Simulation summary

| Crystal | Symmetry | System | Functional | Remark | Result |
|---|---|---|---|---|---|
| indium gallium zinc oxide | P2/m | aluminum on the zinc site adjacent to a native oxygen interstitial, Ga and Zn ordered in rows, charge -1, C1 symmetry, local vibrational mode: the highest of 5 found about its light atoms | DFT (r2SCAN) | its lab check passed, but had no case like this; further local modes may be missing | change in harmonic vibrational frequency on ¹⁸O labelling of one ¹⁶O lying 1.78 Å from the Al of the defect -3.8 1/cm |
| low quartz (silicon dioxide) | - | boron on the silicon site adjacent to fluorine in an interstitial position, charge -1, C1 symmetry, local vibrational mode: the 4th highest of 4, in a phonon gap | DFT (r2SCAN) | its lab check passed, but had no case like this; may lie within the host's longitudinal optical band | isotopic shift Δν in the harmonic approximation (¹⁰B relative to ¹¹B at the B atom of the defect) 7.4 1/cm |
| alpha-aluminium oxide | - | hafnium on the aluminum site adjacent to a native oxygen interstitial, charge +1, C1 symmetry, local vibrational mode: the 2nd highest of 2, mainly a stretch of Al-O | DFT (r2SCAN) | its lab check passed, but had no case like this; may lie within the host's longitudinal optical band | isotopic shift in harmonic frequency when the defect's ¹⁶O is replaced by ¹⁸O -9.3 1/cm |
| wurtzite gallium(III) nitride | - | hydrogen in an interstitial position adjacent to a native nitrogen interstitial, charge +1, C1 symmetry, local vibrational mode: the 2nd highest of 7, a bend or wag of H across its bond to N | DFT (r2SCAN) | - | Δω_harm (H→D at the defect) -386.5 1/cm; H/D wavenumber ratio in the harmonic approximation on deuteration of the defect 1.338; Δω_harm (¹⁴N → ¹⁵N at the defect N) -2.2 1/cm; ¹⁴N → ¹⁵N isotope shift of the harmonic frequency for an N atom 1.34 Å from the defect N atom -3.5 1/cm |
| HfO2 | Pca21 | Al on Hf's site next to Si on Hf's site, charge -3, C1 symmetry, local vibrational mode: the 2nd highest of 2 | DFT (r2SCAN) | its lab check passed, but had no case like this; may lie within the host's longitudinal optical band | harmonic vibrational frequency shift on substituting ³⁰Si for the defect's ²⁸Si -3.8 1/cm |
| diamond cubic Si | Fd-3m | B on Si's site next to Pt on Si's site, charge 0, Cs but nearly C3v symmetry, local vibrational mode: the 2nd highest of 2 | DFT (r2SCAN) | - | isotopic shift Δν in the harmonic approximation (¹⁰B relative to ¹¹B at the B atom of the defect) 20.2 1/cm |
| beta-trisilicon tetranitride | - | carbon on the silicon site adjacent to germanium on the silicon site, charge 0, Cs symmetry, local vibrational mode: the highest of 4, mostly of atoms other than the defect's C, in a phonon gap | DFT (r2SCAN) | its lab check passed, but had no case like this | harmonic isotopic shift Δν relative to ¹²C on ¹³C labeling of the defect's C atom -0.7 1/cm; harmonic ¹⁴N → ¹⁵N isotope shift for an N atom 1.56 Å from the defect C atom -8.2 1/cm |
| 4H-carborundum | - | phosphorus on the carbon site adjacent to hydrogen in an interstitial position, 4H polytype, charge 0, Cs symmetry, local vibrational mode: the 2nd highest of 3 | DFT (r2SCAN) | - | Δω_harm (H→D at the defect) -383.7 1/cm; H/D wavenumber ratio in the harmonic approximation on deuteration of the defect 1.358 |
| monoclinic ZrO2 | P21/c | Ti on Zr's site next to interstitial O, charge +2, C1 symmetry, local vibrational mode: the only one | DFT (r2SCAN) | its lab check passed, but had no case like this | isotopic shift in harmonic frequency when the defect's ¹⁶O is replaced by ¹⁸O -23.5 1/cm |
| monoclinic gallia | - | beryllium on the gallium site adjacent to carbon on the oxygen site, charge +3, at a 6-fold site of Ga and a 4-fold site of O, C1 but nearly Cs symmetry, local vibrational mode: the highest of 3, an asymmetric O-C-O stretch | DFT (r2SCAN) | its lab check passed, but had no case like this | harmonic isotopic shift Δν relative to ¹²C on ¹³C labeling of the defect's C atom -36.1 1/cm |
| ordered Hf0.5Zr0.5O2 | Pc | hydrogen in an interstitial position adjacent to hydrogen in an interstitial position, polar orthorhombic phase, Hf and Zr in alternate (001) planes, charge 0, C1 symmetry, local vibrational mode: the highest of 4, mainly a stretch of H-H | DFT (r2SCAN) | - | deuterium isotope shift of the vibrational frequency in the harmonic approximation (both defect H atoms replaced by D) -1225.2 1/cm; ratio of harmonic wavenumbers before and after replacing both H atoms in the defect with deuterium 1.414 |
| wurtzite aluminium nitride | - | oxygen on the nitrogen site adjacent to hydrogen in an interstitial position, charge 0, Cs symmetry, local vibrational mode: the 2nd highest of 3 | DFT (r2SCAN) | - | Δω_harm (H→D at the defect) -421.8 1/cm; H/D wavenumber ratio in the harmonic approximation on deuteration of the defect 1.381 |